First-principles data

According to B2GP-PLYP-D3(BJ)//ωB97X-D3(BJ), gaseous MnCp(CO)(CNMe) (name: carbonyl(cyclopentadienyl)(methyl isocyanide)manganese) (remark: the singlet is spin-contaminated, so the true gap may differ much; a ground state's spin is unsure; spin-contaminated) has a singlet–triplet electronic energy gap (E_S − E_T) of -0.10 eV.

According to r2SCAN-D4//ωB97X-D3(BJ), gaseous NiF(iPr-amd) (name: (N,N'-diisopropylacetamidinato)fluoronickel) (remark: the singlet is spin-contaminated, so the true gap may differ much) has a singlet–triplet electronic energy gap (E_S − E_T) of 0.33 eV.